Calculations on a sheet of PdPtBr2Cl2 with r2SCAN+D3(BJ)-ATM+SOC (remark: doubtful: it includes the strain energy of another functional's geometry) yield an energy of mixing from PdPtCl4 and PdPtBr4 as such sheets of -2.299 meV/atom.